First-principles data

a rutile TiO₂/GeO₂ (100) superlattice (1 and 1 cation planes in turn, stress-free, space group Cmmm) was studied in r2SCAN+rVV10 (remark: not checked against measurements), where its effective coordination number (ECoN) of Ge equals 6, its largest germanium shift from the ideal position equals 0.00 Å and its largest oxygen shift from the ideal position equals 0.03 Å.
Within r2SCAN+rVV10, monoclinic ZrO₂, space group P21/c, with Ge substituted on 6.25% of the cation sublattice (lattice-matched to the polar phase's (111) plane under +3% biaxial strain, own minimum-energy orientation, cation disorder from a single Zr₃₀Ge₂O₆₄ SQS) is found to have a Ge effective coordination number of 5.7, a d_mean(Ge), bond length of 1.938 Å, a Zr effective coordination number of 6.6, a d_mean(Zr), bond length of 2.139 Å, an O effective coordination number of 3.3 and a d_mean(O), bond length of 2.121 Å.
antipolar orthorhombic (Pbca) Hf0.5Zr0.5O2 with Ge on 3.12% of the cation sites and uncompensated vacancies on 1.56% of the O sites (stress-free, one quasi-random Zr16Hf15GeO63 cell) was studied in r2SCAN+rVV10, where its Ge effective coordination number equals 3.4, its d_mean(Ge), bond length equals 2.022 Å, its Hf effective coordination number equals 6.7, its d_mean(Hf), bond length equals 2.128 Å, its Zr effective coordination number equals 6.8 and its d_mean(Zr), bond length equals 2.148 Å.
Within r2SCAN+rVV10, monoclinic (P21/c) Hf0.5Zr0.5O2 with Ge on 6.25% of the cation sites (clamped to the polar phase's (001) plane at +3% biaxial strain, in its own lowest orientation, one quasi-random Hf15Zr15Ge2O64 cell) is found to have a Ge effective coordination number of 5.1, a d_mean(Ge), bond length of 1.904 Å, a Hf effective coordination number of 6.4, a d_mean(Hf), bond length of 2.125 Å, a Zr effective coordination number of 6.4 and a d_mean(Zr), bond length of 2.135 Å.
a rutile TiO₂/GeO₂ (100) superlattice (P2/m phase, 3/1 cation-layer periodicity, no external stress) was studied in r2SCAN+rVV10 (remark: not checked against measurements), where its effective coordination number (ECoN) of Ge equals 6, its largest germanium shift from the ideal position equals 0.00 Å and its largest oxygen shift from the ideal position equals 0.07 Å.